We ran r2SCAN on O substituting for S (next to 5 Ag) in Ba2LaAg5S6 in C2/m (1 in 12) and found that its energy of substitution is 0.1 eV.
When the (110) surface plane of Sc2AgGa in P4/mmm (11.7 Å film) is calculated with LDA, the work function Φ is 4.0 eV.
We ran r2SCAN on Ag substituting for Po in PoSe3 in Im-3m (1 in 16) (remark: doubtful: the cells may differ in a second way, such as a distortion that only some of them made, so their differences needn't come from the stated change) and found that its energy of substitution is -1.5 eV.
We ran LDA on Ir3Rh2Cu2 in Imm2 and found that its density of states within about 0.4 eV of the Fermi energy is 1.097 states/eV per atom.
We ran HSE03 on the (100) surface of CrP2 in C2/m (7.1 Å film) and found that its calculated E_gap is 0.0 eV.
When the (0001) surface plane of Co3PtNi3 in P6_3/m (4.1 Å film) is calculated with PBEsol+DMFT, the calculated E_gap is 0.0 eV.
We ran r2SCAN on Sc substituting for Zr in Hf3Zr2Ge3 in P6_3/mcm (1 in 8) and found that its lattice constant a is 7.999 Å, its cell length c is 5.564 Å, its average distance from the dopant site to its 8 nearest neighbors is 2.819 Å and its change in cell volume per atom is -0.197 %.
When BaSnS3 in C2/m is calculated with HSE06, the formation energy per atom is -1.2 eV/atom.